BaP10 (No. 36) / hybrid DFT (HSE06) / computed largest energy gap near the Fermi level: 1.966 eV / computed occupied-unoccupied gap: 1.966 eV
CrF5Rb2 (No. 123), neutral fluorine vacancy (VF) (5-fold site), 32-atom cell, from the pure elements / DFT (r2SCAN) / defect formation energy: 5.33 eV
Mn3Si (No. 225), substitutional gold on the silicon site (AuSi), 1 in 8 / DFT (PBEsol) (remark: doubtful) / electronic DOS in a window of about ±0.4 eV centered on the Fermi energy: 0.990 states/eV per atom / spin polarization ratio near the Fermi energy: 66.13 % / total magnetization of the cell: 5.887 μB / largest local magnetic moment (spin contribution): 2.346 μB
La2Pd6In (P-3m1) / hybrid DFT (HSE06) (remark: doubtful: it includes the strain energy of another functional's geometry) / formation energy per atom: -0.93 eV atom⁻¹
ScAgZn2 (F-43m), (110) surface, 4.5 Å film / DFT (PBEsol) / workfunction: 4.11 eV
C5Hf4Zr(110) surface (No. 87), 10.3 Å film / DFT (r2SCAN) / workfunction: 3.71 eV
Mg2O6Sn3Zn (No. 6), neutral magnesium vacancy (VMg) (site 1 of 2), 24-atom cell, from the pure elements / DFT-LDA (remark: doubtful) / defect formation energy: 6.33 eV
FePt5(110) surface (No. 123), 7.7 Å film / SCAN+rVV10 / workfunction: 5.56 eV